Relaxed structures from a DFT study of Ge on Si's site at the Si core of the basal 90° Shockley partial in SiC (P63mc)

They can include metastable forms and reference structures, such as a clean host or a free molecule. Learned potentials proposed many of the starting structures, and made any amorphous part.

The defect in the dipole's cell (C448GeSi447, charge +2), relaxed in r2SCAN:
896
Lattice="19.5304 -20.1947 -1.4829 17.7455 20.1947 1.5496 0 0 12.3107" pbc="T T T"
C 7.01 -2.978 -0.084
Si 5.332 -2.252 -0.102
C 19.097 -17.97 -0.027
Si 20.901 -17.345 -0.031
C 20.981 -15.452 -0.007
C 15.682 -15.423 -0.006
Si 17.464 -14.798 -0.002
Si 22.776 -14.828 -0.002
C 17.497 -12.907 0.017
C 22.813 -12.923 0.023
Si 15.737 -12.271 0.018
Si 21.041 -12.287 0.022
Si 26.388 -12.32 0.045
C 10.429 -10.412 0.026
C 15.735 -10.395 0.036
C 21.051 -10.391 0.04
Si 13.963 -9.774 0.035
Si 19.273 -9.76 0.041
Si 24.618 -9.754 0.047
C 8.648 -7.949 0.006
Si 10.42 -7.352 0.038
C 31.809 -5.319 0.033
Si 6.934 -4.85 -0.032
Si 28.176 -4.6 0.033
C 33.719 -2.808 0.003
C 28.16 -2.611 0.003
Si 31.948 -2.165 -0.009
C 26.398 -10.4 0.05
C 13.941 -7.898 0.052
C 19.251 -7.863 0.059
C 24.615 -7.834 0.06
C 29.973 -7.832 0.05
Si 15.697 -7.256 0.06
Si 21.022 -7.233 0.063
Si 26.397 -7.191 0.062
C 10.412 -5.505 0.062
C 15.646 -5.373 0.083
C 20.971 -5.338 0.082
C 26.381 -5.263 0.072
Si 12.139 -4.816 0.084
Si 17.392 -4.727 0.086
Si 22.738 -4.699 0.086
C 12.085 -2.932 0.131
C 17.28 -2.834 0.108
C 22.629 -2.797 0.113
Si 15.482 -2.218 0.12
Si 20.793 -2.189 0.109
Si 26.219 -2.116 0.102
C 15.259 -0.333 0.148
C 20.584 -0.302 0.127
Si 18.767 0.325 0.121
Si 23.983 0.378 0.14
Si 10.32 -2.406 0.156
C 25.78 -0.244 0.211
Si 13.428 0.279 0.195
C 9.897 -0.573 0.452
C 8.309 -0.558 1.101
C 4.435 -2.874 1.449
Si 7.89 -2.39 1.442
C 2.928 -0.318 1.415
C 29.405 -0.213 1.439
Si 4.759 0.293 1.367
C 4.936 2.183 1.431
Si 6.778 2.766 1.438
Si 18.247 -17.33 1.514
C 23.655 -15.472 1.532
C 18.325 -15.441 1.533
Si 14.836 -14.771 1.538
Si 20.111 -14.811 1.535
Si 7.766 -7.346 1.538
C 7.779 -5.492 1.521
C 30.974 -2.751 1.541
Si 2.712 -2.213 1.453
Si 34.664 -2.188 1.533
Si 29.166 -2.11 1.536
C 34.864 -0.292 1.501
Si 36.681 0.334 1.508
Si 31.401 0.419 1.473
C 31.564 2.287 1.519
Si 33.362 2.891 1.525
Si 28.177 3.025 1.525
C 6.819 4.675 1.494
Si 29.948 5.457 1.545
Si 10.43 10.429 1.543
C 15.799 12.309 1.532
C 21.099 12.285 1.534
Si 17.584 12.931 1.529
Si 22.871 12.89 1.535
Si 12.242 12.966 1.531
C 17.642 14.825 1.509
C 22.908 14.765 1.512
Si 14.096 15.482 1.508
Si 19.435 15.452 1.503
C 19.55 17.35 1.473
Si 17.808 17.995 1.476
C 14.853 -12.894 1.555
C 20.15 -12.913 1.557
C 25.487 -12.948 1.577
Si 13.091 -12.265 1.556
Si 18.384 -12.281 1.558
Si 23.712 -12.299 1.567
C 13.087 -10.403 1.57
C 18.388 -10.393 1.576
C 23.724 -10.392 1.582
Si 11.313 -9.8 1.568
Si 16.614 -9.762 1.578
Si 21.942 -9.757 1.582
Si 27.291 -9.757 1.592
C 11.302 -7.942 1.578
C 16.589 -7.874 1.596
C 21.929 -7.851 1.599
C 27.295 -7.825 1.598
Si 13.054 -7.294 1.593
Si 18.352 -7.242 1.601
Si 23.707 -7.217 1.602
Si 29.08 -7.188 1.588
C 13.02 -5.422 1.619
C 18.297 -5.354 1.621
C 23.669 -5.311 1.62
C 29.091 -5.248 1.576
Si 9.542 -4.914 1.602
Si 14.752 -4.75 1.627
Si 20.054 -4.716 1.624
Si 25.449 -4.661 1.624
Si 30.919 -4.671 1.567
C 19.939 -2.82 1.645
Si 18.125 -2.202 1.648
C 10.511 2.085 1.648
C 15.94 2.202 1.646
C 21.254 2.232 1.636
C 26.44 2.369 1.611
Si 12.304 2.768 1.645
Si 17.699 2.839 1.634
Si 22.979 2.894 1.626
C 12.237 4.671 1.602
C 17.616 4.726 1.607
C 22.923 4.767 1.603
C 28.174 4.861 1.557
Si 8.626 5.284 1.561
Si 14.02 5.33 1.601
Si 19.376 5.369 1.601
Si 24.661 5.44 1.592
C 8.635 7.216 1.554
C 13.992 7.238 1.577
C 19.34 7.259 1.58
C 24.644 7.303 1.578
C 29.952 7.32 1.565
Si 12.204 7.86 1.569
Si 17.557 7.881 1.576
Si 22.867 7.9 1.577
Si 28.18 7.931 1.567
C 12.207 9.775 1.55
C 17.55 9.771 1.556
C 22.857 9.768 1.561
Si 15.776 10.406 1.551
Si 21.088 10.4 1.555
Si 26.397 10.387 1.566
C 9.557 -3.085 1.666
C 14.653 -2.858 1.657
C 25.369 -2.745 1.659
Si 12.867 -2.259 1.679
Si 23.495 -2.169 1.657
C 17.926 -0.316 1.662
C 23.24 -0.277 1.701
Si 16.106 0.31 1.677
Si 21.411 0.345 1.671
Si 26.398 0.569 1.704
C 12.579 -0.377 1.761
Si 10.705 0.186 1.891
Si 7.492 0.207 2.748
C 5.618 -0.359 2.877
C 19.1 -17.97 3.05
Si 20.903 -17.345 3.047
Si 6.934 -4.85 3.045
C 7.01 -2.977 2.994
Si 5.332 -2.252 2.975
C 32.215 -0.263 3.004
Si 2.072 0.321 2.963
Si 34.04 0.353 3.036
Si 29.047 0.585 3.008
C 7.685 2.105 2.968
C 2.237 2.212 2.986
Si 4.056 2.825 2.978
Si 5.93 5.33 3.034
C 14.973 14.842 3.049
C 20.288 14.808 3.046
Si 22.07 15.424 3.042
Si 16.778 15.464 3.044
C 16.888 17.364 3.019
C 20.982 -15.451 3.07
C 15.688 -15.422 3.072
Si 17.466 -14.797 3.075
Si 22.777 -14.828 3.075
C 17.498 -12.906 3.094
C 22.813 -12.922 3.101
Si 15.738 -12.271 3.097
Si 21.042 -12.287 3.1
Si 26.388 -12.32 3.123
C 10.429 -10.411 3.104
C 15.736 -10.395 3.112
C 21.052 -10.391 3.117
C 26.398 -10.4 3.128
Si 13.964 -9.774 3.113
Si 19.273 -9.76 3.119
Si 24.619 -9.755 3.125
C 8.648 -7.948 3.083
C 13.941 -7.898 3.13
C 19.251 -7.863 3.137
C 24.615 -7.835 3.138
C 29.973 -7.831 3.129
Si 10.42 -7.352 3.116
Si 15.697 -7.256 3.138
Si 21.023 -7.233 3.141
Si 26.399 -7.194 3.14
C 10.412 -5.505 3.14
C 31.811 -5.318 3.107
Si 28.187 -4.618 3.123
C 33.727 -2.81 3.077
C 28.187 -2.653 3.104
Si 31.962 -2.163 3.068
C 34.198 2.241 3.06
C 28.982 2.385 3.08
Si 9.545 2.691 3.139
Si 30.783 2.961 3.075
C 9.528 4.625 3.118
C 14.936 4.709 3.145
C 20.278 4.739 3.144
C 25.554 4.828 3.129
C 30.802 4.817 3.086
Si 11.32 5.294 3.132
Si 16.708 5.354 3.14
Si 22.027 5.389 3.14
Si 27.303 5.479 3.101
C 11.311 7.218 3.109
C 16.672 7.252 3.118
C 21.997 7.27 3.119
C 27.295 7.331 3.105
Si 9.53 7.859 3.094
Si 14.884 7.871 3.113
Si 20.217 7.887 3.116
Si 25.519 7.922 3.112
C 9.537 9.784 3.082
C 14.882 9.771 3.093
C 20.208 9.769 3.097
C 25.511 9.777 3.106
Si 13.105 10.411 3.087
Si 18.437 10.405 3.092
Si 23.737 10.391 3.098
C 13.126 12.326 3.071
C 18.457 12.3 3.071
C 23.739 12.261 3.079
Si 14.92 12.942 3.067
Si 20.234 12.92 3.069
C 15.646 -5.374 3.161
C 20.971 -5.339 3.159
C 26.387 -5.267 3.152
Si 12.139 -4.816 3.162
Si 17.392 -4.727 3.164
Si 22.739 -4.699 3.164
C 12.084 -2.932 3.208
C 17.28 -2.835 3.186
C 22.629 -2.8 3.188
Si 10.32 -2.406 3.234
Si 15.481 -2.218 3.198
Si 20.794 -2.192 3.185
Si 26.294 -2.127 3.189
C 15.258 -0.333 3.225
C 20.588 -0.305 3.203
Si 18.769 0.324 3.198
Si 24.044 0.416 3.23
C 13.247 2.17 3.197
C 18.61 2.216 3.176
C 23.88 2.277 3.173
Si 15.019 2.818 3.18
Si 20.355 2.857 3.17
Si 25.58 2.981 3.185
C 26.121 -0.215 3.309
Si 13.427 0.279 3.273
C 9.897 -0.573 3.53
C 8.309 -0.557 4.179
Si 4.758 0.293 4.445
C 4.435 -2.874 4.526
Si 7.89 -2.39 4.519
Si 2.712 -2.213 4.531
C 2.927 -0.318 4.493
C 29.664 -0.218 4.487
C 4.936 2.183 4.509
Si 6.778 2.766 4.516
C 19.551 17.35 4.549
C 18 19.891 4.527
Si 18.251 -17.33 4.593
C 23.655 -15.472 4.61
C 18.327 -15.44 4.61
Si 14.838 -14.768 4.616
Si 20.112 -14.811 4.613
C 14.857 -12.89 4.633
C 20.15 -12.913 4.634
Si 13.094 -12.263 4.635
Si 18.384 -12.28 4.636
Si 23.712 -12.298 4.645
C 13.088 -10.402 4.648
Si 11.314 -9.799 4.646
Si 7.766 -7.345 4.616
C 7.779 -5.492 4.599
Si 30.931 -4.678 4.648
C 31.006 -2.77 4.623
Si 34.67 -2.189 4.611
Si 29.223 -2.096 4.609
C 34.873 -0.292 4.578
Si 36.686 0.334 4.585
Si 31.466 0.392 4.563
C 31.588 2.278 4.6
Si 33.372 2.89 4.606
C 6.819 4.675 4.572
C 28.179 4.877 4.631
Si 8.626 5.284 4.638
Si 29.95 5.464 4.634
C 8.636 7.216 4.632
C 29.954 7.325 4.643
Si 12.204 7.86 4.646
Si 28.18 7.932 4.646
C 12.207 9.775 4.628
C 17.551 9.771 4.634
C 22.857 9.768 4.639
Si 10.43 10.429 4.621
Si 15.776 10.406 4.628
Si 21.088 10.4 4.633
Si 26.397 10.387 4.644
C 15.799 12.309 4.609
C 21.099 12.285 4.612
Si 17.585 12.931 4.606
Si 22.871 12.891 4.613
Si 12.242 12.966 4.606
C 17.643 14.825 4.585
C 22.908 14.765 4.589
Si 14.099 15.48 4.585
Si 19.435 15.452 4.58
Si 17.809 17.995 4.552
C 25.487 -12.948 4.654
C 18.388 -10.393 4.654
C 23.725 -10.391 4.66
Si 16.614 -9.762 4.655
Si 21.943 -9.757 4.66
Si 27.291 -9.757 4.671
C 11.302 -7.941 4.655
C 16.589 -7.874 4.674
C 21.93 -7.85 4.676
C 27.297 -7.825 4.676
Si 13.054 -7.294 4.671
Si 18.352 -7.243 4.678
Si 23.708 -7.215 4.68
Si 29.083 -7.189 4.67
C 13.02 -5.422 4.696
C 18.297 -5.354 4.698
C 23.671 -5.309 4.696
C 29.098 -5.252 4.662
Si 9.542 -4.914 4.68
Si 14.752 -4.75 4.704
Si 20.054 -4.716 4.702
Si 25.451 -4.655 4.697
C 9.557 -3.085 4.744
C 14.653 -2.858 4.735
C 19.939 -2.821 4.721
C 25.375 -2.738 4.718
Si 18.126 -2.203 4.725
Si 23.507 -2.17 4.722
C 17.926 -0.317 4.737
Si 21.433 0.345 4.733
C 10.51 2.085 4.725
C 15.941 2.202 4.723
C 21.259 2.231 4.71
C 26.437 2.394 4.721
Si 12.304 2.768 4.723
Si 17.7 2.839 4.711
Si 22.985 2.889 4.719
Si 28.162 3.045 4.652
C 12.237 4.671 4.68
C 17.616 4.726 4.683
C 22.925 4.764 4.68
Si 14.02 5.33 4.678
Si 19.376 5.369 4.679
Si 24.663 5.439 4.672
C 13.992 7.238 4.655
C 19.34 7.259 4.657
C 24.645 7.302 4.652
Si 17.557 7.881 4.654
Si 22.867 7.9 4.654
Si 12.867 -2.259 4.757
C 12.579 -0.377 4.839
C 23.286 -0.28 4.756
Si 16.106 0.31 4.754
Si 10.704 0.186 4.969
Si 26.682 0.567 4.983
Si 7.492 0.207 5.826
C 5.617 -0.359 5.956
Si 2.073 0.321 6.041
Si 28.857 0.564 5.961
C 7.684 2.105 6.046
C 19.102 -17.97 6.129
Si 20.903 -17.345 6.126
C 20.982 -15.451 6.148
C 15.689 -15.423 6.15
Si 6.934 -4.849 6.123
C 7.01 -2.977 6.071
Si 5.332 -2.252 6.053
C 32.257 -0.271 6.094
Si 34.054 0.35 6.122
C 2.238 2.213 6.064
C 34.207 2.24 6.14
C 29.02 2.407 6.148
Si 4.056 2.825 6.056
Si 5.93 5.33 6.112
C 13.126 12.326 6.148
C 18.457 12.3 6.148
Si 14.921 12.941 6.145
Si 20.234 12.92 6.146
C 14.975 14.84 6.126
C 20.288 14.809 6.124
Si 22.07 15.424 6.119
Si 16.779 15.463 6.121
C 16.892 17.363 6.096
Si 17.466 -14.798 6.153
Si 22.777 -14.828 6.153
C 17.499 -12.907 6.172
C 22.813 -12.922 6.178
Si 15.738 -12.271 6.174
Si 21.042 -12.287 6.177
Si 26.388 -12.32 6.201
C 10.429 -10.41 6.181
C 15.736 -10.394 6.191
C 21.052 -10.391 6.195
C 26.398 -10.4 6.206
Si 13.964 -9.773 6.191
Si 19.273 -9.759 6.196
Si 24.619 -9.753 6.203
C 8.647 -7.948 6.161
C 13.941 -7.897 6.208
C 19.251 -7.862 6.214
C 24.616 -7.833 6.216
C 29.975 -7.833 6.209
Si 10.42 -7.352 6.194
Si 15.697 -7.256 6.215
Si 21.023 -7.233 6.218
Si 26.399 -7.188 6.217
C 10.412 -5.505 6.217
C 15.646 -5.373 6.238
C 20.972 -5.338 6.236
C 26.385 -5.259 6.228
C 31.815 -5.323 6.189
Si 12.139 -4.816 6.239
Si 17.392 -4.727 6.241
Si 22.74 -4.697 6.239
Si 28.183 -4.595 6.196
C 33.739 -2.816 6.157
C 28.177 -2.607 6.166
Si 31.978 -2.163 6.151
Si 9.545 2.691 6.216
Si 20.355 2.855 6.247
Si 30.779 2.958 6.15
C 9.527 4.625 6.195
C 14.936 4.709 6.223
C 20.278 4.738 6.22
C 25.546 4.838 6.212
C 30.815 4.823 6.162
Si 11.32 5.294 6.209
Si 16.708 5.354 6.218
Si 22.027 5.389 6.217
Si 27.298 5.481 6.18
C 11.311 7.218 6.187
C 16.672 7.252 6.195
C 21.997 7.27 6.196
C 27.295 7.334 6.182
Si 9.53 7.859 6.172
Si 14.884 7.871 6.19
Si 20.218 7.887 6.193
Si 25.518 7.922 6.19
C 9.537 9.784 6.16
C 14.882 9.771 6.17
C 20.207 9.769 6.175
C 25.51 9.777 6.183
Si 13.105 10.411 6.164
Si 18.437 10.405 6.169
Si 23.736 10.392 6.176
C 23.739 12.262 6.157
C 12.084 -2.932 6.286
C 17.28 -2.835 6.262
C 22.634 -2.796 6.257
Si 10.32 -2.406 6.311
Si 15.481 -2.218 6.275
Si 20.799 -2.19 6.258
Si 26.236 -2.086 6.274
C 15.258 -0.334 6.302
C 20.6 -0.304 6.268
Si 18.775 0.325 6.269
Si 24.062 0.375 6.332
C 13.247 2.17 6.274
C 18.61 2.215 6.251
C 23.87 2.262 6.256
Si 15.019 2.818 6.257
Si 25.563 2.985 6.255
C 25.854 -0.225 6.425
Si 13.427 0.279 6.35
C 9.897 -0.573 6.607
C 8.309 -0.557 7.256
C 29.637 -0.201 7.493
Si 4.758 0.293 7.523
C 4.434 -2.874 7.605
Si 7.89 -2.39 7.597
Si 2.711 -2.213 7.609
C 2.926 -0.318 7.572
Si 31.426 0.386 7.613
C 4.936 2.183 7.587
Si 6.778 2.766 7.594
C 6.819 4.675 7.65
C 19.552 17.35 7.627
Si 17.811 17.995 7.631
C 18.002 19.891 7.606
Si 18.247 -17.331 7.67
C 23.655 -15.472 7.688
C 18.327 -15.441 7.688
Si 14.835 -14.771 7.691
Si 20.111 -14.811 7.691
C 14.856 -12.892 7.709
C 20.15 -12.913 7.712
C 25.487 -12.948 7.732
Si 13.093 -12.263 7.711
Si 18.384 -12.281 7.714
Si 23.712 -12.298 7.723
C 13.088 -10.402 7.726
C 18.388 -10.393 7.731
C 23.724 -10.391 7.737
Si 11.313 -9.8 7.723
Si 16.614 -9.762 7.733
Si 21.942 -9.757 7.738
Si 27.291 -9.755 7.748
C 11.302 -7.942 7.733
Si 7.766 -7.346 7.694
Si 13.054 -7.294 7.748
Si 29.081 -7.184 7.745
C 7.779 -5.492 7.677
C 29.094 -5.244 7.734
Si 30.927 -4.671 7.724
C 31 -2.765 7.696
Si 34.674 -2.19 7.691
Si 29.215 -2.063 7.67
C 34.883 -0.293 7.663
Si 36.688 0.334 7.667
C 31.59 2.274 7.672
Si 33.367 2.886 7.682
Si 28.166 3.035 7.7
C 28.178 4.876 7.705
Si 8.626 5.284 7.716
Si 24.657 5.444 7.747
Si 29.95 5.462 7.705
C 8.635 7.216 7.71
C 13.993 7.238 7.732
C 19.34 7.259 7.735
C 24.642 7.307 7.731
C 29.953 7.325 7.72
Si 12.204 7.86 7.724
Si 17.557 7.88 7.731
Si 22.866 7.902 7.732
Si 28.18 7.933 7.722
C 12.207 9.774 7.706
C 17.551 9.771 7.711
C 22.855 9.77 7.717
Si 10.431 10.429 7.699
Si 15.776 10.406 7.706
Si 21.087 10.401 7.71
Si 26.396 10.387 7.721
C 15.799 12.309 7.687
C 21.099 12.285 7.69
Si 17.584 12.931 7.684
Si 22.87 12.891 7.691
Si 12.244 12.965 7.686
C 17.643 14.824 7.663
C 22.907 14.766 7.667
Si 14.104 15.478 7.664
Si 19.435 15.452 7.658
C 16.589 -7.873 7.751
C 21.928 -7.851 7.754
C 27.296 -7.823 7.753
Si 18.352 -7.242 7.756
Si 23.706 -7.216 7.757
C 13.02 -5.422 7.774
C 18.297 -5.354 7.776
C 23.666 -5.312 7.773
Si 9.542 -4.914 7.757
Si 14.753 -4.75 7.782
Si 20.054 -4.715 7.778
Si 25.445 -4.656 7.776
C 9.557 -3.085 7.822
C 14.653 -2.858 7.813
C 19.94 -2.82 7.795
C 25.355 -2.75 7.804
Si 12.868 -2.259 7.835
Si 18.127 -2.202 7.8
Si 23.488 -2.163 7.805
C 17.928 -0.316 7.81
C 23.222 -0.281 7.843
Si 16.108 0.31 7.829
Si 21.417 0.341 7.817
C 10.511 2.085 7.803
C 15.941 2.202 7.8
C 21.249 2.23 7.789
C 26.431 2.393 7.785
Si 12.304 2.768 7.801
Si 17.7 2.839 7.787
Si 22.979 2.884 7.788
C 12.238 4.671 7.758
C 17.616 4.726 7.761
C 22.921 4.764 7.758
Si 14.02 5.33 7.756
Si 19.377 5.368 7.756
C 12.579 -0.377 7.916
Si 10.705 0.186 8.046
Si 26.625 0.548 8.012
Si 7.492 0.207 8.903
C 5.618 -0.359 9.033
Si 28.831 0.548 8.97
C 7.01 -2.978 9.149
Si 5.332 -2.252 9.131
Si 2.071 0.321 9.122
C 7.684 2.105 9.123
C 2.237 2.213 9.143
Si 4.055 2.825 9.135
C 19.096 -17.97 9.208
Si 20.9 -17.346 9.204
C 20.98 -15.452 9.226
C 15.686 -15.425 9.226
Si 17.463 -14.799 9.229
Si 22.776 -14.828 9.231
C 17.498 -12.907 9.249
C 8.648 -7.948 9.239
Si 6.934 -4.85 9.201
C 33.734 -2.815 9.233
C 28.165 -2.614 9.234
Si 31.971 -2.159 9.223
C 32.24 -0.267 9.161
Si 34.038 0.349 9.194
C 34.204 2.239 9.217
C 29.006 2.394 9.213
Si 30.769 2.949 9.213
C 30.811 4.818 9.237
Si 5.93 5.33 9.19
Si 27.296 5.484 9.248
Si 9.53 7.859 9.249
C 9.537 9.784 9.238
C 14.883 9.771 9.248
Si 13.106 10.411 9.242
Si 18.437 10.405 9.247
C 13.128 12.324 9.227
C 18.457 12.3 9.227
C 23.738 12.262 9.235
Si 14.921 12.94 9.223
Si 20.233 12.92 9.224
C 14.976 14.838 9.205
C 20.288 14.809 9.202
Si 22.069 15.424 9.198
Si 16.78 15.463 9.2
C 16.895 17.362 9.176
C 22.813 -12.923 9.256
Si 15.738 -12.271 9.251
Si 21.041 -12.287 9.255
Si 26.388 -12.32 9.278
C 10.428 -10.412 9.259
C 15.736 -10.394 9.268
C 21.051 -10.392 9.273
C 26.398 -10.4 9.283
Si 13.964 -9.774 9.269
Si 19.272 -9.76 9.274
Si 24.618 -9.754 9.28
C 13.942 -7.898 9.285
C 19.25 -7.863 9.292
C 24.615 -7.834 9.293
C 29.973 -7.831 9.285
Si 10.42 -7.352 9.271
Si 15.697 -7.256 9.293
Si 21.021 -7.233 9.296
Si 26.398 -7.19 9.294
C 10.412 -5.505 9.295
C 15.646 -5.373 9.316
C 20.969 -5.339 9.314
C 26.382 -5.264 9.305
C 31.813 -5.323 9.264
Si 12.139 -4.816 9.317
Si 17.393 -4.727 9.319
Si 22.736 -4.699 9.317
Si 28.177 -4.593 9.267
C 17.282 -2.833 9.34
C 22.622 -2.801 9.338
Si 20.791 -2.189 9.338
Si 26.226 -2.092 9.344
C 20.575 -0.304 9.35
Si 18.766 0.324 9.349
C 18.605 2.216 9.33
C 23.863 2.263 9.33
Si 9.545 2.691 9.294
Si 15.019 2.818 9.335
Si 20.35 2.856 9.323
Si 25.558 2.986 9.309
C 9.528 4.625 9.273
C 14.937 4.709 9.3
C 20.276 4.739 9.299
C 25.543 4.84 9.285
Si 11.32 5.294 9.287
Si 16.708 5.354 9.295
Si 22.025 5.389 9.292
C 11.311 7.218 9.265
C 16.672 7.251 9.273
C 21.996 7.271 9.274
C 27.293 7.336 9.258
Si 14.884 7.871 9.268
Si 20.217 7.887 9.271
Si 25.518 7.923 9.267
C 20.207 9.769 9.252
C 25.51 9.778 9.261
Si 23.736 10.392 9.253
C 12.085 -2.932 9.364
Si 10.32 -2.406 9.389
Si 15.483 -2.218 9.353
C 15.261 -0.333 9.379
Si 13.428 0.279 9.428
Si 24.028 0.373 9.392
C 13.247 2.17 9.352
C 25.823 -0.229 9.488
C 9.897 -0.573 9.685
C 8.309 -0.558 10.334
C 29.625 -0.233 10.516
C 2.928 -0.318 10.65
Si 4.759 0.293 10.601
Si 18.242 -17.332 10.749
C 4.435 -2.874 10.682
Si 7.89 -2.39 10.675
Si 2.712 -2.213 10.687
Si 29.211 -2.08 10.729
C 34.856 -0.292 10.747
Si 36.676 0.334 10.748
Si 31.396 0.385 10.669
C 4.936 2.183 10.665
C 31.58 2.271 10.746
Si 6.778 2.766 10.672
C 6.819 4.675 10.727
C 17.643 14.825 10.743
C 22.907 14.766 10.745
Si 14.101 15.479 10.74
Si 19.435 15.452 10.736
C 19.551 17.35 10.706
Si 17.809 17.995 10.71
C 17.998 19.892 10.69
C 23.655 -15.472 10.766
C 18.323 -15.442 10.766
Si 14.836 -14.768 10.767
Si 20.11 -14.812 10.768
C 14.856 -12.89 10.787
C 20.149 -12.914 10.79
C 25.487 -12.948 10.809
Si 13.092 -12.265 10.788
Si 18.383 -12.281 10.791
Si 23.712 -12.299 10.8
C 13.087 -10.403 10.804
C 18.388 -10.393 10.809
C 23.724 -10.392 10.815
Si 11.313 -9.8 10.801
Si 16.614 -9.762 10.811
Si 21.942 -9.758 10.815
Si 27.291 -9.756 10.825
C 11.302 -7.942 10.811
C 16.589 -7.874 10.829
C 21.927 -7.852 10.832
C 27.295 -7.824 10.831
Si 7.766 -7.346 10.771
Si 13.054 -7.294 10.826
Si 18.352 -7.242 10.834
Si 23.705 -7.217 10.835
Si 29.079 -7.184 10.821
C 7.779 -5.492 10.754
C 29.091 -5.243 10.809
Si 9.542 -4.914 10.835
Si 30.925 -4.675 10.799
C 30.996 -2.773 10.77
Si 34.663 -2.189 10.769
C 26.423 2.399 10.848
Si 33.36 2.885 10.754
Si 28.162 3.048 10.754
C 12.238 4.671 10.835
C 17.616 4.726 10.839
C 22.92 4.765 10.836
C 28.174 4.883 10.776
Si 8.626 5.284 10.794
Si 14.02 5.33 10.833
Si 19.376 5.368 10.834
Si 24.658 5.442 10.821
Si 29.949 5.463 10.777
C 8.635 7.216 10.787
C 13.993 7.238 10.81
C 19.34 7.259 10.813
C 24.643 7.305 10.81
C 29.953 7.325 10.796
Si 12.204 7.86 10.802
Si 17.557 7.881 10.809
Si 22.866 7.901 10.81
Si 28.18 7.93 10.799
C 12.207 9.775 10.784
C 17.551 9.771 10.789
C 22.856 9.769 10.794
Si 10.43 10.43 10.776
Si 15.776 10.406 10.784
Si 21.087 10.4 10.788
Si 26.396 10.387 10.799
C 15.799 12.309 10.766
C 21.099 12.285 10.767
Si 17.584 12.931 10.762
Si 22.871 12.891 10.768
Si 12.243 12.966 10.763
C 13.02 -5.422 10.852
C 18.297 -5.354 10.854
C 23.664 -5.313 10.851
Si 14.753 -4.75 10.86
Si 20.054 -4.715 10.857
Si 25.442 -4.662 10.85
C 9.557 -3.085 10.899
C 14.654 -2.858 10.89
C 19.94 -2.819 10.878
C 25.347 -2.757 10.878
Si 12.868 -2.259 10.912
Si 18.126 -2.201 10.881
Si 23.48 -2.167 10.88
C 17.926 -0.315 10.894
C 23.198 -0.284 10.913
Si 16.107 0.31 10.91
Si 21.399 0.341 10.891
C 10.511 2.085 10.881
C 15.94 2.202 10.879
C 21.246 2.231 10.867
Si 12.304 2.768 10.878
Si 17.699 2.839 10.866
Si 22.974 2.888 10.857
C 12.58 -0.377 10.994
Si 26.551 0.559 11.035
Si 10.705 0.186 11.124
Si 7.492 0.207 11.981
Ge 28.734 0.547 12.028
C 5.618 -0.36 12.111
Si 2.072 0.321 12.197
C 7.685 2.105 12.201
C 2.237 2.212 12.22
Si 4.055 2.825 12.212
C 32.165 -0.266 12.253
Si 34.015 0.353 12.28
C 34.19 2.239 12.296
C 29.005 2.45 12.282
Si 30.769 2.961 12.279
C 30.812 4.825 12.313
Si 5.93 5.33 12.267
Si 27.301 5.475 12.328
C 11.311 7.218 12.342
C 27.295 7.328 12.339
Si 9.53 7.86 12.327
Si 14.884 7.871 12.346
Si 20.217 7.888 12.349
Si 25.519 7.92 12.346
C 9.536 9.784 12.315
C 14.882 9.771 12.326
C 20.207 9.769 12.33
C 25.511 9.776 12.339
Si 13.105 10.412 12.32
Si 18.437 10.405 12.325
Si 23.737 10.391 12.331
C 13.126 12.326 12.305
C 18.457 12.3 12.304
C 23.739 12.261 12.312
Si 14.92 12.941 12.301
Si 20.234 12.92 12.302
C 14.973 14.841 12.284
C 20.288 14.809 12.28
Si 22.07 15.424 12.275
Si 16.778 15.464 12.278
C 16.887 17.365 12.255
C 13.247 2.17 12.43
C 18.607 2.216 12.41
C 23.863 2.265 12.405
Si 9.545 2.691 12.372
Si 15.019 2.818 12.413
Si 20.352 2.856 12.402
Si 25.557 2.99 12.369
C 9.528 4.625 12.351
C 14.937 4.709 12.379
C 20.277 4.739 12.378
C 25.546 4.835 12.366
Si 11.32 5.294 12.365
Si 16.708 5.354 12.373
Si 22.026 5.39 12.37
C 16.672 7.252 12.351
C 21.996 7.271 12.352
C 17.999 19.891 13.763
